First-principles data

r2SCAN gives a Zn atom (bonded to 4 O; to 5 O without the defect; 3.46 Å from the defect) at interstitial H (charge -1; as a hydroxyl; nearest metals In at 2.6 Å, In at 2.7 Å, In at 2.7 Å, Zn at 2.8 Å and Ga at 2.9 Å) in amorphous In-Ga-Zn-O (In:Ga:Zn = 5:1:6) (remark: not checked against measurements; a learned potential made the glass; metals trap two of the electrons, and in HSE06 such forms are almost never as stable as charge +1; includes a lasting rearrangement of the glass; without the cell's charged background, about 0.2 eV higher per unit of positive charge; with the core hole its sign may differ) a ΔEB(Zn 1s, initial state) with respect to the pristine-film Zn average of 0.01 eV and an initial-state chemical shift of the Zn 1s XPS binding energy from the same atom's defect-free value of -0.07 eV. HSE06-D3(BJ)//r²SCAN+rVV10 predicts that the etch step *Hf + *NH2 + HF(g) + H2O(g) → *Hf-F + H2O(g) + NH3(g) (HF turning NH2 into NH3, with H2O as the proton's relay) on aminated monoclinic HfO2(001) with bridging NH2 and OH densities of 3.8 and 3.8 nm⁻² (1.06 nm² cell) (remark: not checked against measurements; a better way to the gas may need less; the surface is metastable, as it has a lower form) has an energy change on desorption of both gaseous products of 1.76 eV.